r2SCAN+D3(BJ)-ATM run on SrZrAs2O8 (C2/m) (remark: without LO-TO splitting) finished: ω_max(Γ) = 949 cm^-1
r2SCAN+rVV10 run on TaAuCu (P-6m2) finished: cell volume per atom = 15.2 Å³ per atom
DFT-r2SCAN run on Ni6GeAs (P4/mmm), on the lattice of Ni6SnAs finished: density of states N(E) averaged over approximately EF ± 0.2 eV = 0.695 states/eV per atom
DFT-r2SCAN run on LiVTe2 (P63/mmc, hexagonal) finished: cell volume per atom = 21.7 Å³ per atom
DFT-HSE06 run on SrPdPt2O6 (Cmmm, orthorhombic), (100) plane strained biaxially by +3% finished: cell volume per atom = 12.6 Å³ per atom
HSE03 run on V4NiPd (P2/m, monoclinic) finished: density of states N(E) averaged over approximately EF ± 0.4 eV = 0.795 states/eV per atom
r2SCAN+D3(BJ) run on AgAlSSe (Pm) (remark: without LO-TO splitting) finished: ω_max(Γ) = 481 cm^-1
DFT-PBEsol run on K2ZnCl4 (I4/mmm, tetragonal) finished: minimum optical phonon frequency ω_min at the Γ point (imaginary modes negative) = 54.70 cm^-1
DFT-PBEsol run on Sc2Pd2AgAu (Amm2, orthorhombic) (remark: without LO-TO splitting) finished: ω_max(Γ) = 244 cm^-1
PET-OMAD-S (machine-learned potential) run on Ga2Al2As2PSb (P2) finished: heat of formation = -0.30 eV atom⁻¹
PBEsol+D3(BJ) run on Mg3N2 (P63/mmc, hexagonal), (0001) plane strained biaxially by +1% finished: calculated minimum direct band gap = 1.346 eV [measured: unstrained Mg3N2 (anti-bixbyite, Ia-3): band gap = 2.8 eV]
DFT-r2SCAN run on ZrRu2In (Cmmm, orthorhombic) finished: cell volume per atom = 16.9 Å³ per atom